Simulation summary

Q: What does r2SCAN meta-GGA give for SrCuN [Pmmm]?
A: The ΔE_f is -0.51 eV/atom.